Calculated properties

| compound | system | method | remark | diffuseness 1 - p of electron scattering (share of drift momentum lost, 0 if specular) | added resistivity times thickness per surface of a thick film (averaged over current directions) [μΩ cm nm] | added resistivity times thickness per surface of a thick film (current along [001]) [μΩ cm nm] | added resistivity times thickness per surface of a thick film (current along [1-10]) [μΩ cm nm] |
|---|---|---|---|---|---|---|---|
| bcc W(110) with an ordered adlayer of one H atom per primitive surface cell | primitive surface cell | r²SCAN + Boltzmann transport | this method missed its lab check; the layer's order was imposed; the layer has no moiré or disorder to scatter from | 0.053 | 0.77 | 0.50 | 1.04 |